formula, space group, system, functional, remark, result
SrTcO3 (110) surface, C2/m, film thickness 10.4 Å, HSE06, -, EA 2.59 eV
TaMo (110) surface, P4mm, film thickness 9.0 Å, SG4, -, density of states N(E) averaged over approximately E_F ± 0.2 eV 0.878 states/eV per atom
WTi7Si5Ge3, Pm, "Vac_Ti[0] defect (site 3 of 7), 32 atoms per supercell, pure elements as reference", r2SCAN-L, doubtful: it includes the strain energy of another functional's geometry, defect formation energy 1.63 eV
Ag4In, R-3m, "(10-11) surface, 10.3 Å film", r2SCAN+D3(BJ), doubtful, density of states N(E) averaged over approximately E_F ± 0.2 eV 0.274 states/eV per atom
HfTa3C2As2, P3m1, "neutral C vacancy (next to 3 Hf and 3 Ta), 32-atom cell", r2SCAN+SOC, -, density of states N(E) averaged over approximately E_F ± 0.4 eV 0.311 states/eV per atom
CsErS2 (11-20) surface, R-3m, film thickness 4.0 Å, r2SCAN, doubtful, theoretical band gap 1.86 eV
Ba2AuO2Br, R-3m, -, HSE06, -, "theoretical direct gap E_g,dir 3.550 eV"
Cd2HgS2Se (010) surface, Imm2, film thickness 4.2 Å, r2SCAN+D3(BJ), -, EA 3.88 eV